Simulation summary

r2SCAN+rVV10 gives a gain peak (mostly the O-H stretch of hydrogen-bonded OH bonded to Si; the lower in wavenumber of 2 such) in the infrared difference spectrum (after less before, reacting groups only, field normal to the surface, 20 cm-1 line width) of the step Hf-O-H* + SiCl4 → Hf-O-SiCl3* + HCl (earlier: HfCl4 binds at O-H and loses Cl as HCl, then H2O replaces the grafted group's Cl with OH, releasing HCl (three times)) on α-cristobalite SiO2(101) with 4.9 single silanols per nm² (1.6 nm² cell) (remark: not checked against measurements; the product may have lower forms) an increase in IIR per cell, reported as one line of the same peak amplitude of 99 km/mol. transition-state theory on r2SCAN+rVV10 gives HfCl4 adsorbed on a full inhibitor layer of acetylacetone (enol) (bound by Hacac → C5H7O2* + ½ H2; 2.7 per nm²) on bare Cu(111) (1.48 nm² cell, gas at 10 Pa) (remark: not checked against measurements; the inhibitors move aside, over an unknown barrier; with estimated vibrations) a log10(equilibrium coverage) of the molecularly adsorbed species at 250 °C, as a fraction of sites and with reactions neglected of 0.0. PBEsol gives a defect pair of a gold dopant on a cobalt site and a cobalt vacancy (AuCo–VCo) in fluorite-type CoSi₂ [No. 225] (at the global minimum of its migration energy profile) (remark: not checked against measurements) a V_rel of 6.7 Å3. r2SCAN gives interstitial H in amorphous In-Ga oxide (In:Ga = 2:1) (mean over sites) (remark: a learned potential made the glass; not checked against measurements; in r2SCAN it would probably ionise first at some sites) a lowest barrier for a single H hop between metal atoms, charge state -1 of 0.81 eV. r2SCAN ΔSCF on r2SCAN+rVV10 geometries gives a surface Al atom (bonded to 4 O, and to O of the adsorbate; 1.7 Å below the adsorbate-free surface's top heavy atom) beside intact adsorbed AlMe2(OiPr) on amorphous Al₂O₃ surface with OH at an areal density of 7.2 nm⁻² (adsorption density 0.90 nm⁻²) (remark: its lab check passed, but had no case like this; one small patch, and a learned potential made the glass; the surface is metastable, as it has a lower form; a bond of the surface opens) a XPS chemical shift of Al 2p3/2 from the substrate component of 0.58 eV, an Al 2p3/2 CLS in the initial-state approximation, relative to the substrate peak of 0.48 eV and an Al 2p3/2 core-level shift from the substrate line (final-state part only) of 0.10 eV. rev-vdW-DF2 predicts that CH₃CH₂O on ethylbenzene-modified Ru(0001) (1.3 ethylbenzene molecules nm⁻²) (1.59 nm² cell, PhEt: ethylbenzene) (remark: this method missed its lab check on clean surfaces; the clean surface's cell may differ in width) has a ΔΔE_ads vs. clean surface (positive = weaker binding) of 0.18 eV. r2SCAN ΔSCF on r2SCAN+rVV10 geometries gives a Cl atom (bonded to Mo, and to 3 Mo of the surface; one of 2 alike) of intact adsorbed MoCl5 on Mo(110) (clean surface) (adsorption density 0.89 nm⁻²) (remark: its lab check passed, but had no case like this; may be in another magnetic state; at best metastable, as a reacted form is lower) a Cl 2p3/2 core-level binding energy relative to EF (calibrated against one experimental peak) of 199.44 eV. r2SCAN gives an O atom (bonded to 2 In and 2 Zn; to 2 In and 1 Zn without the defect; 2.74 Å from the defect) at interstitial H (charge -1; as H on metal; nearest metals In at 1.8 Å, In at 2.1 Å, Zn at 2.9 Å, In at 3.4 Å and In at 3.5 Å) in amorphous InGaZnO₄ with a low mass density of 5.53 g cm⁻³ (remark: not checked against measurements; a learned potential made the glass; usually not the lowest form at this charge; without the cell's charged background, about 0.2 eV higher per unit of positive charge; with the core hole its sign may differ) an O 1s XPS binding energy shift (initial-state approximation) referenced to the mean of all O sites in the defect-free film of -0.35 eV and an O 1s binding energy shift in the initial-state approximation, relative to the same atom without the defect of -0.28 eV. r2SCAN+rVV10 gives the band of the Si-H stretch of SiH bonded to three Si (2 modes per cell) at the reacting site before the step SiH2Cl2(g) → SiHCl2* + H* (at two bonded surface atoms (bare Si and bare Si)) on otherwise hydrogen-terminated Si(110) surface (cell area 1.3 nm²) a harmonic band position averaged over modes with intensities as weights of 2138 cm^-1, a Morse-corrected vibrational frequency of 2058 cm^-1 and a harmonic frequency of the deuterated isotopologue (D replacing H) of 1537 cm^-1. r2SCAN+rVV10//rev-vdW-DF2 predicts that the reaction Mo(cyclo[CCHCHCHCHCH])(C6H6)* → Mo(C6H6)* + cyclo[CCHCHCHCHCH]* on Mo/N-terminated β-Mo2N(001) (remark: this method puts whole depositions too far uphill) has a ΔE_rxn (species adsorbed separately) of 0.92 eV. r2SCAN predicts that a substitutional nitrogen impurity (N_O) in amorphous In-Ga-Zn-O of composition In:Ga:Zn = 2:2:1 (O site with Zn–O = 1.91 Å and In–O = 2.14, 2.18, 2.25 Å before defect formation) (remark: a learned potential made the glass; not checked against measurements, and a related check on crystals missed; a single hole may be bound too weakly; one site in one model) has a U_eff of 0.31 eV. ωB97M-V//ωB97X-D3(BJ) predicts that the electron-impact fragmentation of AlBr₃(C₂H₄) gas into the anion AlBr₃⁻ and the cation C₂H₄⁺ (remark: not checked against measurements) has an Eth (thermochemical, 0 K) of 9.33 eV. LC-ωPBE-D3(BJ)/SMD//B3LYP-D4 with no outer waters predicts that the uptake of one C₄H₇NO₄ molecule by [Ti(OH)₄(H₂O)₂](aq) to produce [Ti(C₄H₅NO₄)(OH)₂(H₂O)](aq) with loss of 3 H₂O (ligand, in any protonation state: iminodiacetate) (remark: not checked against measurements, and ωB97M-V/SMD's mean absolute error on binding constants is 8.1 log units) has a logarithm of the equilibrium constant (log_10 K) at 25 °C of 16.5. r2SCAN-D4//ωB97X-D3(BJ) gives the ionizing electron collision with gas-phase CF₃CH=CF₂ that yields the CF₂CHCF₂ cation, a neutral F atom and 2 free electrons (parent molecule: 1,1,3,3,3-pentafluoropropene) an Eth (thermochemical, 0 K) of 12.24 eV. ωB97M-V//PBE0-D3(BJ) gives the gas-phase reaction YCp2(NMe2) → YCp2 + NMe2 (remark: not checked against measurements) an enthalpy of bond dissociation at 298 K of 359.0 kJ/mol, a Gibbs energy change on reaction at 298 K and 1 bar of 299 kJ/mol, a Gibbs energy change on reaction at 500 K and 1 bar of 258 kJ/mol and a Gibbs energy change on reaction at 700 K and 1 bar of 217 kJ/mol. r2SCAN gives interstitial F at the Σ9 (221)[1-10] symmetric tilt grain boundary in CsCl-type NiAl (one solute atom per 0.74 nm²) (remark: not checked against measurements; the cut leaves faces that lie above the crystal's plain ones) a free-surface minus interface segregation energy per solute atom (Rice-Wang, negative = embrittling), with the solute at its as-cleaved surface site of -1.85 eV, a change in work of separation per unit area (solute left in its as-cleaved position) of -0.40 J/m² and a free-surface segregation energy from an interstitial site in bulk NiAl (negative if bound), solute left where the cleavage finds it of -4.12 eV. a collision-limit estimate on CCSD(T)//PBE0-D3(BJ) predicts that the gas-phase reaction FeCpCl(CO)2 → FeCl(CO)2 + Cp (remark: not checked against measurements; a ground state's spin is unsure; a large T1 diagnostic) has a maximum possible log10 k∞ at 200 °C, k∞ in s⁻¹ of -15.6, a maximum possible log10 k∞ at 300 °C, k∞ in s⁻¹ of -9.0 and a maximum possible log10 k∞ at 400 °C, k∞ in s⁻¹ of -4.5. r2SCAN-D4//PBE0-D3(BJ) predicts that the gas-phase reaction AlMe2(OtBu) → AlMe2 + OtBu (remark: not checked against measurements) has an enthalpy of bond dissociation at 298 K of 466.0 kJ/mol. r2SCAN-D4/SMD//B3LYP-D4 with 12 explicit outer waters gives the aqueous equilibrium [Au(H2O)4]³⁺ + C3H2O4²⁻ ⇌ [Au(C3H3O4)(OH)(H2O)2]⁺ + H2O (ligand, in any protonation state: malonate) (remark: the same calculation in ωB97M-V/SMD missed its lab check; the method's mean absolute error on like measurements is 1.9 log units) a log K for binding at 25 °C of 13.9. RPBE predicts that the bound vacancy–boron pair in Co [No. 194] (ferromagnetic phase, 12 Co in the first coordination shell of B) (remark: not checked against measurements) has a binding energy Eb between the vacancy and the B interstitial (zero-point vibrations omitted, positive if binding is favourable) of 1.39 eV and a ZPE-corrected binding energy of interstitial boron to the vacancy (positive for attraction) of 1.49 eV. transition-state theory with Eckart tunneling on ωB97M-V//ωB97X-D3(BJ) gives the formation of Ru(SiH₃)₂(tmm)(CO)₂ from Ru(tmm)(CO)₂ and Si₂H₆ via gas-phase oxidative addition (tmm: trimethylenemethane) (remark: this method missed its lab check on rates; overstated, as the saddle lies below the reactants; may be far slower at low pressure) a common logarithm of the limiting high-pressure reaction probability per collision at 100 °C of -2.5, a common logarithm of the limiting high-pressure reaction probability per collision at 200 °C of -3.2, a common logarithm of the limiting high-pressure reaction probability per collision at 300 °C of -3.6 and a common logarithm of the limiting high-pressure reaction probability per collision at 400 °C of -3.8. ωB97M-V//r2SCAN+rVV10 gives SF6 adsorbed on chlorinated monoclinic HfO2(-111), with 2.3 terminal Cl and 6.9 bridging Cl per nm² (coverage 0.76 per nm², intact) (remark: not checked against measurements) a ΔE_ads (negative means binding) of -0.27 eV. PBE0-D3(BJ)//ωB97X-D3(BJ) predicts that the Ru(C₄H₆)⁺ + CO + 2e⁻ channel in electron ionization of gas-phase Ru(C₄H₆)(CO) (ligand: butadiene) (remark: not checked against measurements) has an Eth (thermochemical, 0 K) of 8.73 eV. r2SCAN+rVV10 gives polar orthorhombic HfO₂ (space group Pca2_1) with 6.25% of the cations replaced by La and 6.25% by Ta (relaxed lattice parameters and positions (zero stress), one Hf₂₈La₂Ta₂O₆₄ SQS, no configurational averaging) (remark: not checked against measurements) an orientationally averaged ε∞ of 4.79.